Simulation summary

We ran HSE06 on ZrHgCu2S2Te2 (C2) (uniaxial [001] strain of -2.25%, laterally clamped) and found that its calculated band gap Eg is 1.03 eV.
We ran HSE06 on HgIn4P4Te (R3m) and found that its calculated band gap Eg is 0.33 eV.
When Cu5Ir (P4/mmm) is calculated with LDA, the calculated band gap Eg is 0.00 eV.
We ran evGW0@r²SCAN on C4HN5 (P21/c) (+1.5% uniaxial strain along [100], other dimensions held) and found that its calculated band gap Eg is 7.30 eV.
We ran SCAN+rVV10 on RuVTa6 (I4/mmm) and found that its calculated band gap Eg is 0.00 eV.
When C15Bi2O15W3 (P-1) (pressure: 0.5 GPa) is calculated with HSE06, the calculated band gap Eg is 2.68 eV.
When BaSb3 (P21/c) (under biaxial strain of -3.6% in the (001) plane) is calculated with HSE06, the calculated band gap Eg is 0.94 eV.
We ran r2SCAN on Cu3Ca3As2Sb (P-62m) and found that its calculated band gap Eg is 0.00 eV.